1. trigonal Mn3Te2Se4 (space group P3m1): r²SCAN+rVV10 formation energy -0.6 eV atom⁻¹
2. trigonal EuSiP2O8 (space group P-3): r²SCAN formation energy -2.8 eV atom⁻¹
3. orthorhombic TiI2F2 (space group Immm), spin polarisation off: r²SCAN+D4 formation energy -2.3 eV atom⁻¹
4. tetragonal CsO2 (space group I4/mmm): r²SCAN formation energy -0.9 eV atom⁻¹; vs lab value: formation enthalpy = -286.2 kJ/mol, or -0.9888 eV/atom (single crystal, 298 K)